First-principles data

- Si-N cleavage reaction in the SiN_x wet etch by aqueous HF (model cluster SiF3-N(SiH3)2), cluster-continuum, 1 added explicit waters, etchant at 1 M, addition–elimination via an adduct: ωB97M-V/C-PCM//B3LYP-D4 (remark: this method missed its lab check; no saddle was found, so a constrained structure stands in for it) ΔG(isolated reactants → Si–N cleavage TS4) at 25 °C 6.5 kJ/mol
- adsorbed HCO on Mo(110) with preadsorbed N(CH3)2 at 2.7 per nm², 1.12 nm² of surface per periodic cell: r2SCAN+rVV10//rev-vdW-DF2 (remark: the same calculation in rev-vdW-DF2 missed its lab check on clean surfaces) E_form (ref. CH4(g), H2O(g), H2(g)) 0.22 eV, ΔΔE_ads vs. clean surface (positive = weaker binding) -0.03 eV
- diamond (C), As_{C}-V_{C}, spin state with total moment 2 μB for defect charge +1 and 1 μB for defect charge 0: HSE06 (0/+) level relative to the valence band maximum 0.57 eV, (0/+) level's depth below the conduction band minimum 4.73 eV
- bare wurtzite ZnO(10-10), Cl atom (in Cl3Si; bonded to Si; one of 2 alike) of the adsorbed product of the step SiCl3* → SiCl2* + Cl* (earlier: Si2Cl6 dissociates at its bond to SiCl3; SiCl3 = trichlorosilyl), coverage 0.75 per nm²: r2SCAN ΔSCF on r2SCAN+rVV10 geometries (remark: its lab check passed, but had no case like this; the product may have lower forms) EB(Cl 2p3/2) (adsorbate-free surface E_vac = 0, calibrated to one experimental line) 204.35 eV
- β-Si3N4(0001) (OH: 6.0 nm⁻², NH: 6.0 nm⁻²), etch step (*N)2(*NH)Si(OH) + H2O(g) + H2O(g) → (*N)2Si(OH)2···*NH2 + H2O(g) (H2O adding across the Si-N back bond (to *NH), with a second H2O as the proton's relay), computational cell spanning 1.50 nm² in the surface plane: transition-state theory on HSE06-D3(BJ)//r2SCAN+rVV10 with a CCSD(T) cluster correction (remark: r2SCAN+rVV10 missed its lab check on barriers; a higher saddle may lie on the way; the surface is metastable, as it has a lower form) log10 of the rate constant in s⁻¹ for passage from the adsorbed state through the TS at 25 °C -39.0, log10 of the rate constant in s⁻¹ for passage from the adsorbed state through the TS at 250 °C -17.3, log10 of the rate constant in s⁻¹ for passage from the adsorbed state through the TS at 600 °C -5.8
- low-cristobalite SiO2(101) (single-silanol coverage: 4.9 nm⁻²), band of the symmetric C-H stretch of CH3 bonded to Hf (one mode per cell) at the reacting site after the step O-H* + Hf(MeCp)2Me(OMe) → O-Hf(MeCp)2Me* + MeOH, cell covering 1.6 square nanometres: rev-vdW-DF2 (remark: such values missed their lab check in r2SCAN+rVV10; the product may have lower forms) harm. freq. 2897 cm-1
- abstraction Sn(CH3)4(g) + H(g) → Sn(CH2)(CH3)3(g) + H2(g): transition-state theory with Eckart tunneling on PBE0-D3(BJ)//ωB97X-D3(BJ) base-10 logarithm of the limiting high-pressure rate constant k∞ in cm³ molecule⁻¹ s⁻¹ at 100 °C -13.6, base-10 logarithm of the limiting high-pressure rate constant k∞ in cm³ molecule⁻¹ s⁻¹ at 200 °C -12.9, base-10 logarithm of the limiting high-pressure rate constant k∞ in cm³ molecule⁻¹ s⁻¹ at 300 °C -12.3, base-10 logarithm of the limiting high-pressure rate constant k∞ in cm³ molecule⁻¹ s⁻¹ at 400 °C -11.9
- hydroxylated m-HfO2(001) slab with 7.6 bridge-bonded OH per nm² of surface, surface Hf atom (bonded to 6 O, and to O of the adsorbate; 1.0 Å below the adsorbate-free surface's top heavy atom) beside the adsorbed product of the step O-H* + O-MoO2Cl* → (O)2MoO2* + HCl (earlier: MoO2Cl2 binds at O-H and loses Cl as HCl), adsorbed at an areal density of 0.95/nm²: r2SCAN ΔSCF on r2SCAN+rVV10 geometries (remark: its lab check passed, but had no case like this; its calibration, in a metal, may not carry over; the product may have lower forms; less sure for a transition metal in a compound) EB(Hf 4f7/2) (adsorbate-free surface E_vac = 0, calibrated to one experimental line) 21.36 eV
- hexagonal MoC (molybdenum carbide) (P-6m2), Fe diffusion by exchange with a vacancy, substitutional on the C site, paired with V_C: r²SCAN (remark: not checked against measurements; a lower path may be missing; activation energies built on it missed their lab check) Em in the (001) plane 2.63 eV, upper bound on the barrier to 3D long-range migration, Em 4.37 eV, maximum saddle-point energy of the dopant-moving jumps, with the lowest dopant–vacancy pair as zero 2.63 eV
- SiBr2 adsorbed on tetragonal MoSi2(110) with mixed Mo/Si termination: r2SCAN+rVV10//rev-vdW-DF2 (remark: the same calculation in rev-vdW-DF2 missed its lab check; some starts fell apart, so it may be short-lived) adsorption energy E_ads (negative = bound) -3.21 eV, E_form (ref. HBr(g), SiH4(g), H2(g)) -3.15 eV
- 4H-SiC(11-20) with 18.6 Cl per nm² adsorbed onto the initially bare surface, simulation cell with a 1.07 nm² cross-section parallel to the surface: r2SCAN+rVV10 (remark: a rebuilt layer, which a real surface needn't reach; from a provisional projection) average Si-C back-bond ICOHP before surface modification (bonds that stay intact, surface Si that receives 1 added Cl) -7.50 eV, average Si-C back-bond ICOHP after surface modification (unbroken bonds, surface Si with 1 added Cl) -7.44 eV
- Si dangling bond (backed by three Si) with added S near the interface of SiO2 on Si0.75Ge0.25(001) strained to Si, depth in Si0.75Ge0.25 = 0.8 Å, relative to interface 2: r²SCAN (remark: one site in one model; the site was built around H, so may be tight; a lower structure may be missing; the passivant also bonds to other atoms; the defect moves or rebonds away from this site; not checked against measurements) binding energy with respect to free atomic sulfur (positive if favorable) for a Fermi level at the Si0.75Ge0.25 valence band edge 3.90 eV, energy released on binding a free S atom with the Fermi level in the middle of the Si0.75Ge0.25 band gap 3.61 eV